Crystal, Case, Method, Remark, "Formation energy of the inserted hydrogen atom relative to H₂ at 0 K, uncorrected [eV]"
short-circuited W(110)/Pca2_1-Hf₀.₅Zr₀.₅O₂(001)/W(110) heterostructure, "8 cation planes, ordered alloy, bcc W strained to the film, abrupt single-domain model, polarization relative to cubic fluorite, pointing from bottom to top, one extra H atom between cation planes 4 and 5 from the bottom, one per 79 Å², neutral cell", RPBE on r²SCAN+rVV10 geometries, not checked against measurements, 1.31
short-circuited Mo(110)/Pca2_1-Hf₀.₅Zr₀.₅O₂(001)/Mo(110) heterostructure, "8 cation planes, ordered alloy, bcc Mo strained to the film, abrupt single-domain model, polarization relative to cubic fluorite, pointing from bottom to top, one extra H atom between cation planes 2 and 3 from the bottom, one per 79 Å², neutral cell", LDA on r²SCAN+rVV10 geometries, not checked against measurements, 0.81